Simulation summary

Within DFT (PBEsol), a thin (111)-oriented layer of TiAl$_{3}$ (titanium trialuminide) (about 11 Å thick, with Pt for the outermost Al) is found to have a work function Φ of 4.5 eV.

A substitutional selenium impurity at the chlorine site in monoclinic GdWO$_{4}$Cl [C2/m] (1 in 4) was studied in HSE06 hybrid DFT (remark: doubtful), where its calculated max. energy gap near E$_{F}$ equals 1.710 eV.

Within r2SCAN+D3(BJ), a substitutional tantalum impurity at the niobium site (site 1 of 2) in niobium trisulfide-I [P-1] (1 in 8) is found to have a lattice parameter along the a axis of 4.979 Å, a lattice constant b of 6.744 Å, a c-axis length of 9.146 Å, an average distance from the impurity site to the 8 nearest atoms of 2.543 Å and a per-atom volume change ΔV/V$_{0}$ of -0.012 %.

Within r2SCAN meta-GGA, orthorhombic Ti$_{3}$Ir$_{2}$NiGaSi$_{2}$ [Amm2] is found to have a density ρ of 9.361 g cm⁻³, an average nearest-neighbour interatomic distance of 2.515 Å, a lattice parameter along the a axis of 2.934 Å, a lattice constant b of 12.29 Å, a c-axis length of 7.012 Å and an average distance between Ga and its 12 nearest neighbours of 2.745 Å.

A neutral boron interstitial in tetragonal CaLaCo$_{4}$P$_{4}$ (calcium lanthanum cobalt phosphide) [P4/mmm] (40-atom cell, from the pure elements) was studied in DFT (PBEsol), where its E$_{f}$ equals 1.0 eV.

rhombohedral YMo$_{3}$WCu$_{3}$O$_{12}$ [R-3] was studied in HSE06 hybrid DFT, where its volume equals 11 A^3/atom.

Within HSE06 hybrid DFT, the (010) surface plane of orthorhombic W-Rh-Pt compound WRhPt [Imm2] (9.7 Å film) is found to have a work function Φ of 4.8 eV.

Within DFT (PBEsol), the (110) surface plane of monoclinic Sc$_{2}$CrF$_{8}$ (scandium chromium fluoride) [C2/m] (15.3 Å film) is found to have a largest local spin magnetic moment μ$_{spin}$ of 3.185 μ_B.

tetragonal ordered Mg$_{0.25}$Cd$_{0.125}$Hg$_{0.625}$S [I-42m] was studied in r2SCAN meta-GGA, where its formation energy from the elements equals -0.6 eV/atom.

Within DFT (PBEsol), a substitutional antimony impurity at the bismuth site (site 2 of 2) in rhombohedral MgFeBi$_{2}$O$_{6}$ (magnesium iron bismuth oxide) [R3] (1 in 8) is found to have a near-Fermi-level density of states (DOS, window half-width ≈ 0.4 eV) of 0.300 states/eV per atom, a near-E$_{F}$ spin polarization of -80.84 %, a total spin magnetic moment of the cell of 16 μ_B and a largest local spin magnetic moment μ$_{spin}$ of 3.763 μ_B.

Within HSEsol, a neutral oxygen interstitial in trigonal Ac$_{2}$PH$_{2}$Br [P-3m1] (24-atom cell) is found to have a calculated max. energy gap near E$_{F}$ of 2.111 eV and a calculated gap between the highest occupied and lowest unoccupied levels of 2.111 eV.

Within MS-PBEl, the (110) surface plane of monoclinic Ca-Mg-Cu compound CaMgCu [P2$_{1}$/c] (8.3 Å film) is found to have a near-Fermi-level density of states (DOS, window half-width ≈ 0.2 eV) of 0.576 states/eV per atom.

The (110) surface plane of cubic Ca-Mg-Ag-Ga compound CaMgAgGa [F-43m] (4.9 Å film) was studied in vdW-DF3-opt2, where its calculated electronic band gap equals 0.0 eV.

The (10-10) surface plane of trigonal Pt-Ni-Al compound PtNi$_{2}$Al$_{3}$ [P-3m1] (7.2 Å film) was studied in HSE06 hybrid DFT (remark: doubtful), where its near-Fermi-level density of states (DOS, window half-width ≈ 0.2 eV) equals 0.323 states/eV per atom.

Within HSE06 hybrid DFT, a neutral Ni vacancy in ScNiAlO4 [Imma] (28-atom cell) (remark: not the ground state; doubtful: the k-mesh, or the interpolation on it, may be too coarse) is found to have a calculated gap between the highest occupied and lowest unoccupied levels of 0.241 eV.

The (110) surface plane of tetragonal Fe-Pt-Pd compound Fe$_{5}$Pt$_{4}$Pd [P4/mmm] (5.7 Å film) was studied in HSE06 hybrid DFT, where its near-Fermi-level density of states (DOS, window half-width ≈ 0.2 eV) equals 0.410 states/eV per atom, its near-E$_{F}$ spin polarization equals -38.64 % and its largest local spin magnetic moment μ$_{spin}$ equals 3.659 μ_B.

A substitutional magnesium impurity at the tin site in stannite-type CZTSe (1 in 5) was studied in r2SCAN meta-GGA, where its lattice parameter along the a axis equals 5.670 Å, its c-axis length equals 11.42 Å, its average distance from the impurity site to the 4 nearest atoms equals 2.554 Å and its per-atom volume change ΔV/V$_{0}$ equals -0.668 %.

Within r2SCAN+SOC, the (001) surface of LaSn [Cmcm] (6.6 Å film) (remark: doubtful: it includes the strain energy of another functional's geometry) is found to have a specific surface energy of 0.9 J/m^2.

Within r2SCAN meta-GGA, the (100) surface plane of orthorhombic Sc-Ir-Ga compound ScIrGa [Pnma] (9.5 Å film) is found to have a specific surface energy of 1.6 J/m^2.

Within DFT-LDA, orthorhombic Sc$_{3}$Se$_{2}$S [Immm] (remark: doubtful: it includes the strain energy of another functional's geometry) is found to have a formation energy from the elements of -1.9 eV/atom.

A neutral oxygen-site vacancy (next to 1 Al, 2 Ga and 1 Mg) in orthorhombic ordered Mg$_{0.5}$Zn$_{0.5}$GaAlO$_{4}$ [Imm2] (28-atom cell) was studied in LAK, where its calculated max. energy gap near E$_{F}$ equals 2.790 eV and its calculated gap between the highest occupied and lowest unoccupied levels equals 2.790 eV.

Within HSE06 hybrid DFT, Hf6TeS [I222] is found to have a volume of 21 A^3/atom.

Neutral antisite selenium on the sulfur sublattice (site 1 of 2) in triclinic Se$_{2}$S [P1] (36-atom cell, S-rich) was studied in HSE06+D3(BJ) (remark: doubtful: it includes the strain energy of another functional's geometry), where its E$_{f}$ equals 0.1 eV.

Within DFT (PBEsol), monoclinic ordered In$_{0.375}$Ga$_{0.375}$Al$_{0.25}$As [Cm] is found to have a lattice parameter along the a axis of 7.128 Å, a lattice constant b of 4.115 Å and a c-axis length of 27.10 Å.